Calculated properties

At the r²SCAN level, calcium dialuminate (C2/c) shows a highest directional κL at 300 K (r2SCAN) of 12.18 W/mK.